{"formula": "rhombohedral ZrTe2 (zirconium(IV) telluride)", "sg": "R-3m, no. 166", "case": "-2.4% uniaxial strain along [11-20]", "xc": "HSEsol+SOC", "theoretical band-gap energy [eV]": 0.00}